DFT results

crystal & space group & theory & bulk modulus B [GPa] \\
\hline
Mn$_{5}$Ge & No. 189 & MACE-MPA-0 (machine-learned potential) & 140 \\
TaPt$_{2}$Ni & No. 59 & HSE06 hybrid DFT & 274 \\
Au4Ga3Pb3 & P3m1 & r2SCAN meta-GGA & 67 \\
IrGe & Pnma & r2SCAN meta-GGA & 184 \\
In$_{2}$B$_{4}$PSb$_{5}$ & No. 8 & PET-OMat-S (machine-learned potential) & 67 \\
Sc$_{2}$Ti$_{2}$BiSb & No. 107 & PET-MAD-S 1.6 (machine-learned potential) & 72 \\
Ga4Al2As3Sb3 & P3m1 & PET-OMAD-S (machine-learned potential) & 55 \\
CrCo$_{3}$S$_{6}$ & No. 148 & MACE-MPA-0 (machine-learned potential) & 76 \\
Rb$_{4}$Mg$_{2}$SnSi & No. 38 & r2SCAN meta-GGA & 14 \\
Cs2NaBi & P63/mmc & r2SCAN meta-GGA & 11 \\
SrCuF$_{4}$ & No. 88 & SevenNet-l3i5 (machine-learned potential) & 59 \\
Mg3Cd2ZnS6 & P-4m2 & PET-MAD-S 1.6 (machine-learned potential) & 62 \\
VSn2 & Fddd & DFT (PBEsol) & 107 \\
InAlTe$_{2}$ & No. 166 & SevenNet-0 (machine-learned potential) & 32 \\
CsMg$_{2}$Cd$_{2}$As$_{3}$ & No. 47 & PET-MAD-S 1.6 (machine-learned potential) & 32 \\
CoAuInSb & P2/m & SevenNet-0 (machine-learned potential) & 83 \\